Simulation summary

perovskite polymorph of PbTiO3, Amm2 phase, (001) film biaxially strained by +1%, pseudocubic setting with a ≤ b
functional: PBEsol
remark: the same calculation in r2SCAN+rVV10 missed its lab check; the cell is polar, so this may be a frozen ferroelectric's response; r2SCAN+rVV10 missed a lab check of how strain shifts anatase's soft mode
frequency of the a-polarised soft phonon: 43 cm-1
soft-mode frequency along the b axis: 43 cm-1
frequency of the soft mode polarized along c: 66 cm-1
soft-mode fraction of the ionic dielectric constant along a: 0.90
soft-mode dielectric strength normalised to the sum over all polar phonons (E ∥ b): 0.90
soft-mode share of the c-axis lattice permittivity: 0.76

rock-salt-structured MgO with Mg-site Ca substitution (4 in 16 f.u.), SQS, no configurational averaging, zero stress, space group: P1, pseudocubic axes: a ≤ b ≤ c
functional: r2SCAN+rVV10
remark: this method missed its lab check
frequency of the a-polarised soft phonon: 311 cm-1
soft-mode frequency along the b axis: 162 cm-1
frequency of the soft mode polarized along c: 249 cm-1
soft-mode fraction of the ionic dielectric constant along a: 0.07
soft-mode dielectric strength normalised to the sum over all polar phonons (E ∥ b): 0.21
soft-mode share of the c-axis lattice permittivity: 0.21

perovskite CaTiO3, (111) film at -2% biaxial strain, space group P21/c, pseudocubic axes a ≤ b ≤ c
functional: LDA
remark: the same calculation in r2SCAN+rVV10 missed its lab check; r2SCAN+rVV10 missed a lab check of how strain shifts anatase's soft mode
frequency of the a-polarised soft phonon: 115 cm-1
soft-mode frequency along the b axis: 118 cm-1
frequency of the soft mode polarized along c: 118 cm-1
soft-mode fraction of the ionic dielectric constant along a: 0.13
soft-mode dielectric strength normalised to the sum over all polar phonons (E ∥ b): 0.10
soft-mode share of the c-axis lattice permittivity: 0.10

Sn-doped BaTiO3 perovskite (7 Sn replacing Ti per 8 f.u.), one quasi-random cell, stress-free, space group Pm-3m, pseudocubic axes a ≤ b ≤ c
functional: r2SCAN+rVV10
remark: this method missed its lab check
frequency of the a-polarised soft phonon: 131 cm-1
soft-mode frequency along the b axis: 131 cm-1
frequency of the soft mode polarized along c: 131 cm-1
soft-mode fraction of the ionic dielectric constant along a: 0.11
soft-mode dielectric strength normalised to the sum over all polar phonons (E ∥ b): 0.11
soft-mode share of the c-axis lattice permittivity: 0.11